- orthorhombic Co3Fr2S4 (Ibam, #72): r2SCAN+rVV10 largest local spin moment inside an integration sphere 2.25 μB, stabilization energy of the best altermagnetic state over the best competing magnetic state -71 meV per magnetic atom
- trigonal CdMg2K3F9 (P-3m1, #164): r²SCAN ΔHf -3.28 eV/atom
- tetragonal ZnTl2CsF5 (I4/mcm, #140): r2SCAN shifted to the HSE06 gap direct absorption onset at α = 1 μm⁻¹ 4.57 eV, theoretical absorption onset relative to the band gap 0.34 eV, direct absorption onset at α = 10 μm⁻¹ 5.33 eV, direct-transition absorption coefficient α(589 nm) 0.00 per μm, ideal PCE at 0.5 μm absorber thickness (direct transitions only) 0.0 %
- α-PbAlO4B: r²SCAN principal EFG component Vzz at the B site 2.57 ×10²¹ V/m², asymmetry parameter η of the B EFG tensor 0.10, magnitude of the B quadrupole coupling constant 2.53 MHz, position of the highest-frequency peak in the boron NQR spectrum 1.26 MHz